First-principles data

According to DD-PBE0, InGa2P3 in P2 has a calculated width of the largest electronic gap close to EF of 1.782 eV and a calculated ε(lowest unoccupied) − ε(highest occupied) of 1.782 eV.
According to DFT-PBEsol, CuGaSiSe4 in I-4 has a calculated width of the largest electronic gap close to EF of 1.423 eV and a calculated ε(lowest unoccupied) − ε(highest occupied) of 1.423 eV.
At the r2SCAN+rVV10 level, a neutral F vacancy (next to 1 Cr and 1 Ni) in Na2NiCrF7 in Imma (44-atom cell) (remark: not the ground state) shows a calculated width of the largest electronic gap close to EF of 1.232 eV and a calculated ε(lowest unoccupied) − ε(highest occupied) of 1.232 eV.
According to DFT-PBEsol, a Cl-on-F substitution (Cl_F) in LaInF6 in Fm-3m (substitution level 1/24) has a calculated width of the largest electronic gap close to EF of 4.942 eV and a calculated ε(lowest unoccupied) − ε(highest occupied) of 4.942 eV.
At the DFT-HSE06 level, a Sb-on-Ca substitution (Sb_Ca) (site 1 of 2) in Ca2ZnTeO6 in R3 (substitution level 1/6) shows a calculated width of the largest electronic gap close to EF of 1.580 eV and a calculated ε(lowest unoccupied) − ε(highest occupied) of 0.000 eV.
According to DFT-r2SCAN, a Ta-on-vanadium substitution (Ta_V) (site 1 of 3) in NbV3O10 in Pm (doped with 16.7% tantalum) has a calculated width of the largest electronic gap close to EF of 1.740 eV and a calculated ε(lowest unoccupied) − ε(highest occupied) of 1.740 eV.
At the DD-RSH-CAM level, a neutral Al-on-Sb antisite (site 1 of 4) in Ga4AlAsSb4 in Imm2 (30-atom cell) (remark: doubtful) shows a calculated width of the largest electronic gap close to EF of 0.551 eV, a total spin moment per cell of 0.250 μ_B and a maximum site-projected spin moment of 0.042 μ_B.
According to DFT-HSE06, a Sb-on-Sn substitution (Sb_Sn) in K2SnHfSe4 in P2/m (substitution level 1/4) has a calculated width of the largest electronic gap close to EF of 0.780 eV and a calculated ε(lowest unoccupied) − ε(highest occupied) of 0.000 eV.
According to DFT-HSE06, Ag2SbAlTe4 in I-4 has a calculated width of the largest electronic gap close to EF of 1.209 eV and a calculated ε(lowest unoccupied) − ε(highest occupied) of 1.209 eV.
At the DD-RSH-CAM level, a Ti-on-Mg substitution (Ti_Mg) in magnesium orthogermanate (Mg2GeO4) in I4_1/amd (substitution level 1/8) (remark: doubtful: the moment doesn't fit the electron count, so bands are partly filled on this k-mesh) shows a calculated width of the largest electronic gap close to EF of 2.768 eV, a calculated ε(lowest unoccupied) − ε(highest occupied) of 0.000 eV, a total spin moment per cell of 1.5 μ_B and a maximum site-projected spin moment of 1.234 μ_B. Experimentally, Mg2GeO4 (spinel, Fd-3m) has an optical gap of 5.1 eV (film, spectroscopic ellipsometry).
At the DFT-HSE06 level, Hg substituting for In (site 1 of 3) in In3GaAl3P7 in R3m (1 in 9) shows a calculated width of the largest electronic gap close to EF of 1.444 eV and a calculated ε(lowest unoccupied) − ε(highest occupied) of 0.000 eV.
According to DSH, a neutral Pd vacancy in PdZnF4 in I-4 (24-atom cell) (remark: doubtful) has a calculated width of the largest electronic gap close to EF of 2.544 eV and a total spin moment per cell of 2 μ_B.
At the evGW0@PBEsol level, Te substituting for Se in W3MoS6Se2 in Imm2 (1 in 4) shows a calculated width of the largest electronic gap close to EF of 1.151 eV and a calculated ε(lowest unoccupied) − ε(highest occupied) of 1.151 eV.
At the DFT-HSE06 level, InGa5P4As2 in Pm shows a calculated width of the largest electronic gap close to EF of 1.703 eV and a calculated ε(lowest unoccupied) − ε(highest occupied) of 1.703 eV.
At the DFT-PBEsol level, a Zn-on-Mg substitution (Zn_Mg) in MgIn2GeN4 in I-42m (substitution level 1/4) shows a calculated width of the largest electronic gap close to EF of 0.728 eV and a calculated ε(lowest unoccupied) − ε(highest occupied) of 0.728 eV.
According to AM05, terlinguaite (Hg2OCl) has a calculated width of the largest electronic gap close to EF of 1.728 eV and a calculated ε(lowest unoccupied) − ε(highest occupied) of 1.728 eV.
At the HSE06@PBE level, a neutral Te interstitial (Te_i) in Cd2SeTe in P-4m2 (simulation box of 32 atoms) shows a calculated width of the largest electronic gap close to EF of 1.055 eV and a calculated ε(lowest unoccupied) − ε(highest occupied) of 1.055 eV.
At the DFT-HSE06 level, an Al-on-Zn substitution (Al_Zn) in HgZnSe2 in P-4m2 (substitution level 1/8) shows a calculated width of the largest electronic gap close to EF of 0.791 eV and a calculated ε(lowest unoccupied) − ε(highest occupied) of 0.000 eV.
At the DFT-r2SCAN level, a Br-on-C substitution (Br_C) (site 1 of 7) in 21R-carborundum (doped with 3.57% bromine) shows a calculated width of the largest electronic gap close to EF of 1.056 eV and a calculated ε(lowest unoccupied) − ε(highest occupied) of 0.000 eV. Experiment gives undoped SiC (21R, R3m) a band gap of 2.86 eV (exciton energy gap, at 4.2 or 6 K).
According to DFT (LDA), P substituting for S (site 1 of 2) in TaS2H in R3m (1 in 14) has a calculated width of the largest electronic gap close to EF of 1.508 eV and a calculated ε(lowest unoccupied) − ε(highest occupied) of 0.000 eV.
At the DFT-PBEsol level, MgVO3 in Cmcm shows a calculated width of the largest electronic gap close to EF of 2.433 eV and a calculated ε(lowest unoccupied) − ε(highest occupied) of 0.900 eV.
According to DFT-HSE06, Lu2C3N6 in R-3c has a calculated width of the largest electronic gap close to EF of 5.431 eV and a calculated ε(lowest unoccupied) − ε(highest occupied) of 5.431 eV.
At the DFT-HSE06 level, a neutral S-on-Pb antisite (S_Pb) (site 1 of 2) in PbSnSSe in Cm (simulation box of 36 atoms) shows a calculated width of the largest electronic gap close to EF of 0.611 eV and a calculated ε(lowest unoccupied) − ε(highest occupied) of 0.611 eV.
At the DFT-PBEsol level, Al substituting for Cd (site 3 of 6) in Cd6ZnSTe6 in P1 (1 in 12) shows a calculated width of the largest electronic gap close to EF of 0.602 eV and a calculated ε(lowest unoccupied) − ε(highest occupied) of 0.000 eV.